Simulation summary

WRuIr₂O₈ (Cmmm, No. 65), (010) plane strained biaxially by -1%; PBE; a: 6.438 Å; length of lattice vector b: 6.674 Å; lattice parameter c: 6.126 Å; D_calc: 10.06 g/cm³; nearest-neighbor distance averaged over all atoms: 1.951 Å; smallest first-neighbour distance of iridium: 1.989 Å
Ge₃Si (R3m, No. 160); r2SCAN; average volume per atom: 22 Å^3/atom
chalcopyrite-type NaPN₂, (001) plane strained biaxially by -2.4%, remaining dimensions unchanged; GLLB-SC; electron effective mass m*: 0.81 mₑ
Y2Sc3N5 (Immm); PBEsol; bulk elastic modulus: 190 GPa
Hg₄Zn₄S₇Se (P3m1, No. 156), uniaxial strain ε = -4.5% along [0001]; PBE; avg. transverse strain εT: 1.486 %
Fe3Co3Ni2 (Pmmm), at 6 GPa; PBEsol; maximum first-shell Fe–neighbour separation r_max: 2.486 Å; ΔV/V0: -2.643 %
AlTiCN (P4/mmm, No. 123); PBEsol; calculated Eg: 0.0 eV
HfSSe (P3m1); HSE06@PBE; calculated direct band gap: 2.532 eV
WMo (Pmm2, No. 25), +2.4% uniaxial deformation along [010], cell otherwise fixed; PBEsol (remark: doubtful); strain energy: 12.62 meV/atom
LaYAl₂O₆ (R32, No. 155), uniaxial strain ε = +2.4% along [112̄0]; r2SCAN+D3(BJ) (remark: doubtful: the cells may differ in a second way, such as a distortion that only some of them made, so their differences needn't come from the stated change); calculated direct band gap: 4.835 eV
rhodochrosite (MnCO3) (R-3c), +3% shear strain between [0001] and [11-20]; PBE (remark: not the ground state; doubtful); calculated Eg: 2.0 eV
CoAuSi4 (R-3m), +1.6% biaxial strain in the (10-10) plane, other dimensions held; PBE; density of states within about 0.2 eV of the Fermi energy: 0.372 states/eV per atom; average in-plane stress (σxx + σyy)/2 (tensile > 0): 4.161 GPa
14H-carborundum, (0001) plane strained biaxially by +1.6%; PBEsol; directionally averaged hole effective mass (harmonic mean): 0.502 mₑ; average in-plane stress (σxx + σyy)/2 (tensile > 0): 8.915 GPa; vs expt.: SiC (6H, P63mc): hole mass 1 m_e (p-type, Hall measurements)
GeTiO₃ (P4mm, No. 99); MACE-MPA-0 (machine-learned potential); average volume per atom: 13 Å^3/atom
BiSbSe₃, 2D form; PBEsol (remark: doubtful); EA: 5.1 eV
ScInN2 (P4/mmm), +0.5% uniaxial strain along [110]; r2SCAN (remark: doubtful); directionally averaged hole effective mass (harmonic mean): 0.599 mₑ
InBNAs (R3m); PET-OMat-S (machine-learned potential); c44: 26.13 GPa
MnPt₃ (P4/mmm, No. 123); AM05 (remark: not the ground state); density of states within about 0.4 eV of the Fermi energy: 0.886 states/eV per atom; largest atomic spin magnetic moment: 3.608 μ_B; vs expt.: MnPt3 (Pm-3m): ordered moment 3.6 μB (for Mn)
Mg2AsI (R3m); PET-OMat-S+D3(BJ) (machine-learned potential); c44: 5.18 GPa; νH: 0.336; polycrystalline P-wave velocity: 3.346 km/s; vt (polycrystal): 1.663 km/s; Debye temperature from elastic constants: 177.8 K
γ-indium(II) selenide, 1.5 GPa; PBEsol+D3; average volume per atom: 27 Å^3/atom
Cu (copper); rev-vdW-DF2; density of states within about 0.2 eV of the Fermi energy: 0.298 states/eV per atom; average Fermi velocity: 10.99 10⁵ m/s
ZrSe2 (P21/c); MACE-MPA-0 (machine-learned potential); formation energy from the elements: -1.2 eV atom⁻¹
AlIn2GaN2As2 (P2), +0.8% uniaxial strain along [010]; PBE; maximum first-shell In–neighbour separation r_max: 2.564 Å; avg. transverse strain εT: -0.303 %
Ge2BiGaTe5 (P3m1), +3% uniaxial strain along [1-100], other dimensions held; rev-vdW-DF2; σ (uniaxial, tension positive): 1.286 GPa